First-principles data

| formula | system | functional | remark | result |
|---|---|---|---|---|
| ZrO2 (Pca2₁) doped with Sn at 18.8% of the cation sublattice | stress-free, one quasi-random Zr26Sn6O64 cell, single domain, axis 1 the long one and 3 along the polarization as counted from fluorite | PBEsol | not checked against measurements; uncertain, as one strain is very soft | piezoelectric strain constant d33 -5.8 pm/V; piezoelectric strain constant d31 -14.9 pm/V; piezoelectric strain constant d32 -1.6 pm/V; piezoelectric strain constant d15 -9.5 pm/V; piezoelectric strain constant d24 5.0 pm/V |
| HfO2 (polar orthorhombic, No. 29) doped with La and W on 12.5% and 6.25% of the cation sites respectively | stress-free, one quasi-random Hf26La4W2O64 cell, single domain, axis 1 the long one and 3 along the polarization as counted from fluorite | LDA | not checked against measurements | piezoelectric strain constant d33 -4.1 pm/V; piezoelectric strain constant d31 -3.3 pm/V; piezoelectric strain constant d32 -0.4 pm/V; piezoelectric strain constant d15 -1.3 pm/V; piezoelectric strain constant d24 9.3 pm/V; d33,f piezo coefficient of a clamped thin film (c-axis direction) -5.35 pm/V |
| V-doped polar orthorhombic (Pca2_1) ZrO2 with V on 12.5% of the cation sites and compensating vacancies on 3.12% of the cation sites | stress-free, one quasi-random Zr27V4O64 cell, single domain, axis 1 the long one and 3 along the polarization as counted from fluorite | HSE06 | not checked against measurements; the polar phase is strongly distorted; uncertain, as one strain is very soft | piezoelectric strain constant d33 -3.6 pm/V; piezoelectric strain constant d31 -1.4 pm/V; piezoelectric strain constant d32 -12.4 pm/V; piezoelectric strain constant d15 -10.6 pm/V; piezoelectric strain constant d24 14.0 pm/V |
| polar Pca2₁ phase of Hf0.5Zr0.5O2 with 6.25 cat.% Er and compensating vacancies on 1.56% of O sites | stress-free, one quasi-random Hf15Zr15Er2O63 cell, single domain, axis 1 the long one and 3 along the polarization as counted from fluorite | HSE06 | not checked against measurements | piezoelectric strain constant d33 -1.5 pm/V; piezoelectric strain constant d31 -3.2 pm/V; piezoelectric strain constant d32 -2.1 pm/V; piezoelectric strain constant d15 -3.3 pm/V; piezoelectric strain constant d24 6.5 pm/V; d33,f piezo coefficient of a clamped thin film (c-axis direction) -3.02 pm/V |
| Y-substituted wurtzite Al0.83Sc0.17N (2.08% cation-site substitution) | stress-free, one quasi-random Al39Sc8YN48 cell, single domain | HSE06 | the same calculation in r2SCAN+rVV10 missed its lab check | piezoelectric strain constant d33 11.0 pm/V; piezoelectric strain constant d31 -4.2 pm/V; piezoelectric strain constant d15 -3.0 pm/V; d33,f piezo coefficient of a clamped thin film (c-axis direction) 7.11 pm/V |
| wurtzite Al0.75Sc0.25N with Gd on 4.17% of the cation sites | stress-free, one quasi-random Al34Sc12Gd2N48 cell, single domain | r2SCAN | the same calculation in r2SCAN+rVV10 missed its lab check | piezoelectric strain constant d33 14.1 pm/V; piezoelectric strain constant d31 -5.4 pm/V; piezoelectric strain constant d15 -2.9 pm/V; d33,f piezo coefficient of a clamped thin film (c-axis direction) 8.61 pm/V |
| wurtzite GaN with Li on 12.5% of the cation sites and Si on 25% of the cation sites | stress-free, one quasi-random Ga30Si12Li6N48 cell, single domain | LDA | the same calculation in r2SCAN+rVV10 missed its lab check | piezoelectric strain constant d33 3.1 pm/V; piezoelectric strain constant d31 -1.5 pm/V; piezoelectric strain constant d15 -3.0 pm/V; d33,f piezo coefficient of a clamped thin film (c-axis direction) 2.30 pm/V |
| Pca2_1 Hf0.5Zr0.5O2:Y with 6.25% Y on the cation sublattice and 1.56% compensating plus 1.56% uncompensated V_O on the O sublattice | stress-free, one quasi-random Hf15Zr15Y2O62 cell, single domain, axis 1 the long one and 3 along the polarization as counted from fluorite | r2SCAN | not checked against measurements | piezoelectric strain constant d33 -2.2 pm/V; piezoelectric strain constant d31 -2.8 pm/V; piezoelectric strain constant d32 -2.4 pm/V; piezoelectric strain constant d15 -3.5 pm/V; piezoelectric strain constant d24 6.9 pm/V; d33,f piezo coefficient of a clamped thin film (c-axis direction) -3.76 pm/V |
| wurtzite AlN with Mg on 4.17% of the cation sites and Si on 4.17% of the cation sites | stress-free, one quasi-random Al44Mg2Si2N48 cell, single domain | r2SCAN | the same calculation in r2SCAN+rVV10 missed its lab check | piezoelectric strain constant d33 5.0 pm/V; piezoelectric strain constant d31 -2.0 pm/V; piezoelectric strain constant d15 -2.5 pm/V; d33,f piezo coefficient of a clamped thin film (c-axis direction) 3.85 pm/V |
| wurtzite ZnO doped with Sc (4.17% of cation sites), charge-compensated by cation vacancies (2.08% of cation sites) | stress-free, one quasi-random Zn45Sc2O48 cell, single domain | HSE06 | the same calculation in r2SCAN+rVV10 missed its lab check; functionals disagree widely | piezoelectric strain constant d33 16.4 pm/V; d33,f piezo coefficient of a clamped thin film (c-axis direction) 9.04 pm/V |
| wurtzite GaN with Sc on 33.3% of the cation sites, with the dopants confined to every second basal plane | stress-free, Ga32Sc16N48 cell, single domain | HSE06 | the same calculation in r2SCAN+rVV10 missed its lab check | piezoelectric strain constant d33 7.5 pm/V; piezoelectric strain constant d31 -3.1 pm/V; piezoelectric strain constant d15 -4.0 pm/V; d33,f piezo coefficient of a clamped thin film (c-axis direction) 4.79 pm/V |
| wurtzite-type AlN with magnesium substituted on 8.33% and tantalum on 4.17% of the cation sites | stress-free, one quasi-random Al42Mg4Ta2N48 cell, single domain | LDA | the same calculation in r2SCAN+rVV10 missed its lab check | piezoelectric strain constant d33 8.5 pm/V; piezoelectric strain constant d31 -3.3 pm/V; piezoelectric strain constant d15 -3.2 pm/V; d33,f piezo coefficient of a clamped thin film (c-axis direction) 5.99 pm/V |
| wurtzite ZnO with Be on 25% of the cation sites | stress-free, one quasi-random Zn36Be12O48 cell, single domain | LDA | the same calculation in r2SCAN+rVV10 missed its lab check; functionals disagree widely | piezoelectric strain constant d33 8.0 pm/V; d33,f piezo coefficient of a clamped thin film (c-axis direction) 4.31 pm/V |
| ZrO2 (polar orthorhombic, No. 29) doped with Ga and Nb on 3.12% and 3.12% of the cation sites respectively | stress-free, one quasi-random Zr30GaNbO64 cell, single domain, axis 1 the long one and 3 along the polarization as counted from fluorite | r2SCAN | not checked against measurements | piezoelectric strain constant d33 -1.9 pm/V; piezoelectric strain constant d31 -6.2 pm/V; piezoelectric strain constant d32 -3.1 pm/V; piezoelectric strain constant d15 -5.2 pm/V; piezoelectric strain constant d24 10.0 pm/V; d33,f piezo coefficient of a clamped thin film (c-axis direction) -4.38 pm/V |
| polar Pca2₁ phase of Hf0.75Zr0.25O2 with 6.25 cat.% Sc and compensating vacancies on 1.56% of O sites | stress-free, one quasi-random Hf23Zr7Sc2O63 cell, single domain, axis 1 the long one and 3 along the polarization as counted from fluorite | HSE06 | not checked against measurements | piezoelectric strain constant d33 -1.4 pm/V; piezoelectric strain constant d31 -3.4 pm/V; piezoelectric strain constant d32 -1.7 pm/V; piezoelectric strain constant d15 -3.2 pm/V; piezoelectric strain constant d24 6.1 pm/V; d33,f piezo coefficient of a clamped thin film (c-axis direction) -2.82 pm/V |
| polar Pca2₁ phase of Hf0.5Zr0.5O2 with 9.38 cat.% Mg and compensating vacancies on 4.69% of O sites | stress-free, one quasi-random Zr15Hf14Mg3O61 cell, single domain, axis 1 the long one and 3 along the polarization as counted from fluorite | r²SCAN+rVV10 | not checked against measurements | piezoelectric strain constant d33 -1.9 pm/V; piezoelectric strain constant d31 3.3 pm/V; piezoelectric strain constant d32 -3.0 pm/V; piezoelectric strain constant d15 4.2 pm/V; piezoelectric strain constant d24 14.9 pm/V; d33,f piezo coefficient of a clamped thin film (c-axis direction) -2.03 pm/V |
| polar orthorhombic (Pca21) ZrO2 with N on 3.12% of the anion sites and F on 3.12% of the anion sites | stress-free, Zr32O60N2F2 cell, single domain, axis 1 the long one and 3 along the polarization as counted from fluorite | r2SCAN | not checked against measurements | piezoelectric strain constant d33 -1.2 pm/V; piezoelectric strain constant d31 -3.6 pm/V; piezoelectric strain constant d32 -2.8 pm/V; piezoelectric strain constant d15 -3.7 pm/V; piezoelectric strain constant d24 8.0 pm/V; d33,f piezo coefficient of a clamped thin film (c-axis direction) -3.06 pm/V |
| La-substituted wurtzite Al0.83Sc0.17N (2.08% cation-site substitution) | stress-free, one quasi-random Al39Sc8LaN48 cell, single domain | LDA | the same calculation in r2SCAN+rVV10 missed its lab check | piezoelectric strain constant d33 13.3 pm/V; piezoelectric strain constant d31 -5.1 pm/V; piezoelectric strain constant d15 -4.1 pm/V; d33,f piezo coefficient of a clamped thin film (c-axis direction) 8.20 pm/V |
| Pca2_1 Hf0.5Zr0.5O2:(Y,Sc) with 6.25% Y and 6.25% Sc on the cation sublattice and 3.12% charge-compensating V_O on the O sublattice | stress-free, one quasi-random Hf14Zr14Y2Sc2O62 cell, single domain, axis 1 the long one and 3 along the polarization as counted from fluorite | PBEsol | not checked against measurements; the polar phase is strongly distorted; functionals disagree widely | piezoelectric strain constant d33 0.2 pm/V; d33,f piezo coefficient of a clamped thin film (c-axis direction) 2.25 pm/V |
| wurtzite-type AlN with zinc substituted on 16.7% and titanium on 16.7% of the cation sites | stress-free, one quasi-random Al32Zn8Ti8N48 cell, single domain | LDA | the same calculation in r2SCAN+rVV10 missed its lab check | piezoelectric strain constant d33 9.9 pm/V; piezoelectric strain constant d31 -3.9 pm/V; piezoelectric strain constant d15 -3.0 pm/V; d33,f piezo coefficient of a clamped thin film (c-axis direction) 6.35 pm/V |
| polar Pca2₁ phase of Hf0.5Zr0.5O2 with 6.25 cat.% Be and compensating vacancies on 3.12% of O sites | stress-free, one quasi-random Hf15Zr15Be2O62 cell, single domain, axis 1 the long one and 3 along the polarization as counted from fluorite | r2SCAN | not checked against measurements | piezoelectric strain constant d33 -0.2 pm/V; piezoelectric strain constant d31 -2.8 pm/V; piezoelectric strain constant d32 -1.7 pm/V; piezoelectric strain constant d15 -0.8 pm/V; piezoelectric strain constant d24 10.2 pm/V; d33,f piezo coefficient of a clamped thin film (c-axis direction) -1.51 pm/V |
| polar Pca2₁ phase of Hf0.5Zr0.5O2 with 12.5 cat.% Ga and compensating vacancies on 3.12% of O sites | stress-free, one quasi-random Hf14Zr14Ga4O62 cell, single domain, axis 1 the long one and 3 along the polarization as counted from fluorite | r²SCAN+rVV10 | not checked against measurements | piezoelectric strain constant d33 -2.0 pm/V; piezoelectric strain constant d31 -2.9 pm/V; piezoelectric strain constant d32 -2.7 pm/V; piezoelectric strain constant d15 -2.5 pm/V; piezoelectric strain constant d24 8.6 pm/V; d33,f piezo coefficient of a clamped thin film (c-axis direction) -3.70 pm/V |
| wurtzite ZnO with Li on 16.7% of the cation sites and Al on 16.7% of the cation sites | stress-free, one quasi-random Zn32Li8Al8O48 cell, single domain | PBEsol | the same calculation in r2SCAN+rVV10 missed its lab check | piezoelectric strain constant d33 12.8 pm/V; piezoelectric strain constant d31 -5.9 pm/V; piezoelectric strain constant d15 -12.0 pm/V; d33,f piezo coefficient of a clamped thin film (c-axis direction) 7.15 pm/V |
| boron-doped wurtzite AlN (8.33% of cation sites) with dopants only in alternate basal planes | stress-free, Al44B4N48 cell, single domain | LDA | the same calculation in r2SCAN+rVV10 missed its lab check | piezoelectric strain constant d33 5.6 pm/V; piezoelectric strain constant d31 -2.3 pm/V; piezoelectric strain constant d15 -2.4 pm/V; d33,f piezo coefficient of a clamped thin film (c-axis direction) 4.19 pm/V |